Simulation summary

When the substitutional-interstitial Ag-O pair (Ag on the Cu site) in Cu (space group Fm-3m, cubic) (108 atoms in the defect-free supercell) is calculated with r2SCAN, the Ag–O distance in the lowest-energy configuration found is 3.01 Å.